| crystal | space group | case | method | remark | result |
|---|---|---|---|---|---|
| clean Ni(111) | - | ordered monolayer of the alcohol C10H5F17O (R-OH → RO* + ½ H2, R = 1H,1H,2H,2H-perfluorodecyl) | r2SCAN+rVV10 on rev-vdW-DF2 geometries | not checked against measurements; a small difference, which magnifies errors | reaction energy per added molecule (on going from 2.40 to 2.75 per nm², negative if favourable) -0.8 eV; reaction energy per added molecule (on going from 2.75 to 3.21 per nm², negative if favourable) -3.0 eV |
| wurtzite AlN | P63mc | Ca on Al's site next to Ca on Al's site, charge -1, spin 1/2, about Cs symmetry, nucleus: N with 2 Al at 1.84 Å and 2 Ca at 2.21 to 2.27 Å, with the most spin | DD-PBE0 on HSE06 geometries | - | isotropic ¹⁴N hyperfine coupling a 16.9 MHz; axial ¹⁴N hyperfine coupling b (A∥ = a + 2b) 36.0 MHz; quadrupole coupling eQVzz/h of ¹⁴N 6.05 MHz; net spin on the atom (in its Voronoi cell) 0.782 electrons |
| amorphous In2O3 | - | In atom (bonded to 6 O; 2.71 Å from the defect) at interstitial H (charge +1; as a hydroxyl; nearest metals In at 2.7 Å, In at 2.7 Å, In at 2.7 Å, In at 3.2 Å and In at 3.8 Å) | DFT-r2SCAN | such values missed their lab check, which had only other elements; a learned potential made the glass; the structure isn't a minimum in HSE06 | quadrupole coupling C_Q of ¹¹⁵In 146 MHz; field-gradient asymmetry η 0.80 |
| amorphous oxide of In and Ga in the atomic ratio 3:1 | - | O atom (bonded to 2 In and 2 Ga; 2.71 Å from the defect) at interstitial H (charge -1; as H on metal; nearest metals Ga at 1.6 Å, In at 2.3 Å, In at 3.0 Å, Ga at 3.4 Å and In at 3.5 Å) | DFT-r2SCAN | not checked against measurements; a learned potential made the glass; usually not the lowest form at this charge; includes a lasting rearrangement of the glass; without the cell's charged background, about 0.2 eV higher per unit of positive charge; with the core hole its sign may differ | initial-state O 1s binding-energy shift (relative to its element's mean in the defect-free film) 0.34 eV; initial-state O 1s binding-energy shift (relative to the same atom without the defect) 0.09 eV |